Task: estimate the r²SCAN+rVV10 result for C14H14Br2N4Pb (space group P2/c).
Answer: density ρ 2.20 g cm⁻³

Q: What does DFT (r2SCAN) give for orthorhombic AgAuLa2 (space group No. 26)?
A: The C11 is 90.0 GPa, the C12 is 53.4 GPa, the C13 is 45.9 GPa, the C22 is 87.7 GPa, the C23 is 56.5 GPa and the C33 is 74.6 GPa.

Q: What does DFT (r2SCAN) give for Au6In2Sn (space group C2/m)?
A: The imaginary part of the dielectric constant due to interband transitions at 0.5 eV is 86, the imaginary part of the dielectric constant due to interband transitions at 0.75 eV is 49, the imaginary part of the dielectric constant due to interband transitions at 1 eV is 30, the imaginary part of the dielectric constant due to interband transitions at 1.25 eV is 24, the imaginary part of the dielectric constant due to interband transitions at 1.5 eV is 19 and the imaginary part of the dielectric constant due to interband transitions at 2 eV is 18.

Q: What does r²SCAN+U give for rhombohedral Br6CeKLi2 (space group No. 146)?
A: The Li–Br nearest-neighbor distance is 2.68 Å, the Ce–Br nearest-neighbor distance is 2.93 Å and the K–Br nearest-neighbor distance is 3.18 Å.

Q: What does DFT (r2SCAN) give for Cu3AlSe4 (space group I-42m)?
A: The G is 18.3 GPa, the modulus of elasticity in tension is 50.7 GPa, the Poisson's ratio is 0.39, the density ρ is 5.28 g cm⁻³, the bulk modulus −V(∂P/∂V) is 73.6 GPa and the A^U is 1.8.

Task: estimate the r²SCAN+U result for tetragonal K2O4Pu (space group No. 139).
Answer: E_hull 0.0 meV per atom and density ρ 5.27 g cm⁻³

Task: estimate the DFT (r2SCAN) result for half-Heusler YPdBi (space group F-43m).
Answer: compression modulus 86 GPa

Task: estimate the r²SCAN+U+rVV10 result for PbMoBr6 (space group C2/m).
Answer: occupied Br 4p band centre relative to the VBM -2.00 eV

Q: What does DFT (r2SCAN) give for Li5PaS5 (space group C2/m)?
A: The average Bader charge of Li is 0.90 e, the average Bader charge of Pa is 2.36 e and the average Bader charge of S is -1.37 e.

Q: What does r²SCAN shifted to the HSE06 gap give for monoclinic Ca2LaO6Ta (space group No. 7)?
A: The refractive index n for 589 nm light polarised at 18° to the c axis is 1.99, the refractive index along the b axis at 589 nm is 2.01 and the real part of the refractive index at 589 nm with the electric field 16° off the a axis is 2.02.

Task: estimate the DFT (r2SCAN) result for tetragonal Au2Cu (space group No. 139).
Answer: bare conduction-electron plasma energy Ep 8.47 eV, smallest principal Drude plasma energy ħω_p 8.22 eV, −ε1/ε2 at 633 nm 1.3, solar absorptance of an opaque sample 22 %, fraction of daylight transmitted by a 10-nm-thick film 44 % and hyperbolic window width 0.00 eV

Task: estimate the r²SCAN+rVV10 result for monoclinic C11H12N2O (space group No. 4).
Answer: m*_DOS (electrons) 4.8 m_0, effective conduction band density of states (300 K) 2.7e+20 per cm³, energy separation between the two lowest conduction bands 0.16 eV, hole effective mass 15 m_0, m*_DOS,h 12 m_0 and valence band effective density of states Nv at 300 K 1.1e+21 per cm³

Task: estimate the DFT (r2SCAN) result for tetragonal Au5Ba8F (space group No. 82).
Answer: formation enthalpy -0.94 eV atom⁻¹

Task: estimate the DFT (r2SCAN) result for tetragonal RuTiZr (space group No. 129).
Answer: average volume per atom 17.1 Å³ per atom

Task: estimate the r²SCAN shifted to the HSE06 gap result for CsNa2CuO2 (space group I4/mmm).
Answer: direct absorption onset at α = 1 μm⁻¹ 3.92 eV, theoretical absorption edge offset above Eg 0.39 eV, direct absorption onset at α = 10 μm⁻¹ 4.50 eV, coefficient of direct absorption for 589 nm light 0.00 per μm and photovoltaic efficiency limit of a 0.5 μm film from direct optical transitions 0.1 %

Task: estimate the DFT (r2SCAN) result for Li2NpMo2O10 (space group P-1).
Answer: Np spin moment magnitude (with SOC) 0.74 μ_B and net spin magnetisation including spin-orbit coupling 0.93 μB per formula unit